Calculated properties

At the optB88-vdW//r²SCAN+rVV10 level, the reaction C5H9O2* + H2O → tBuCOOH + OH* at a full inhibitor layer of pivalic acid (bound by tBuCOOH + NH2* → C5H9O2* + NH3; 3.4 per nm²) on amorphous Si₃N₄ film surface with NH₂ and NH site densities of 4.3 and 4.3 nm⁻², respectively (supercell area of 1.16 nm²) (remark: r2SCAN+rVV10 missed its lab check on layers' densities and losses; a higher saddle may lie on the way; its edge-sharing tetrahedra may be unusually reactive; one patch of a glass that a learned potential made; the slab has a lower form) shows an Ea from the adsorbed state of 1.03 eV and an ETS relative to the separated reactants of 0.62 eV.
At the ωB97M-V//r²SCAN+rVV10 level, the reaction O-H* + Ru(dmpd)2 → O-Ru(dmpd)* + Hdmpd (Ru(dmpd)2 = bis(2,4-dimethylpentadienyl)ruthenium) on OH-terminated amorphous SiO₂ (4.1 OH nm⁻²) (supercell area of 1.45 nm²) (remark: r2SCAN+rVV10 missed its lab check on barriers; a higher saddle may lie on the way; a lower path may exist; one patch of a glass that a learned potential made; the saddle may be that of another motion; the slab has a lower form) shows an Ea from the adsorbed state of 1.52 eV and an ETS relative to the separated reactants of 0.13 eV.
At the ωB97M-V//r²SCAN+rVV10 level, the etch step (*Si)2SiF2 + HF(g) + H2O(g) → (*Si)SiF3 + *SiH + H2O(g) (HF breaking the Si-Si back bond, with H2O as the proton's relay; once the site has reacted with 1 HF) on H-terminated Si(100)-(2×1), one H per dimer atom (cell area 1.18 nm²) (remark: r2SCAN+rVV10 missed its lab check on barriers) shows an intrinsic activation energy (relative to the adsorbed reactant) of 1.48 eV, a transition state energy with respect to the separated reactants of 0.68 eV and a reverse activation barrier relative to the adsorbed products of 2.14 eV.
At the HSE06-D3(BJ)//r²SCAN+rVV10 level, the reaction O-H* + O-WF5* → (O)2WF4* + HF (later ligand exchange; following O-H* + WF6 → O-WF5* + HF; the grafted W is bonded to one O of the surface) on α-phase Al₂O₃(0001) surface after hydroxylation, with an areal density of bridging OH of 15.3 nm⁻² (surface supercell of 1.37 nm²) (remark: r2SCAN+rVV10 missed its lab check on barriers) shows an activation energy Ea of 1.39 eV and an Ea,rev (from adsorbed products) of 1.76 eV.
According to HSE06-D3(BJ)//r²SCAN+rVV10, the etch step (*Si)2(*SiH)GeF + HF(g) + H2O(g) → (*Si)2GeF2 + *SiH2 + H2O(g) (HF breaking the Ge-Si dimer bond, with H2O as the proton's relay) on Si₀.₅Ge₀.₅(100)-(2×1), with one H on each dimer atom (1.22 nm² cell, Ge site starting with one 1.76 Å bond to F and 2.40, 2.41 and 2.45 Å bonds to Si) (remark: r2SCAN+rVV10 missed its lab check on barriers; one random arrangement of the alloy) has an intrinsic activation energy (relative to the adsorbed reactant) of 1.59 eV, a transition state energy with respect to the separated reactants of 0.72 eV and a reverse activation barrier relative to the adsorbed products of 1.56 eV.
At the HSE06-D3(BJ)//r²SCAN+rVV10 level, the etch step (*C)3SiH + I(g) → (*C)3Si• + HI(g) (I• taking H) on H-terminated 4H-SiC(0001) (one H per surface Si atom) (in-plane cell area of 0.98 nm²) (remark: this method missed its lab check on barriers; no saddle was found; on the hexagonally stacked one of this polytype's two terraces; semilocal DFT tends to lower or remove radicals' barriers) shows an energy barrier from the adsorbed reactants to the transition state of 1.06 eV.
At the HSE06-D3(BJ)//r²SCAN+rVV10 with a ωB97M-V cluster correction level, the etch step (*Ge)2(*GeH)GeH + HF(g) + H2O(g) → (*Ge)(*GeH)GeHF + *GeH + H2O(g) (HF breaking the Ge-Ge back bond, with H2O as the proton's relay) on Ge(100)-(2×1):H with one H per dimer atom (in-plane cell area of 1.28 nm²) (remark: r2SCAN+rVV10 missed its lab check on barriers) shows an energy barrier from the adsorbed reactants to the transition state of 2.02 eV, a TS energy relative to isolated reactants of 1.30 eV and an Ea,rev (from adsorbed products) of 1.34 eV.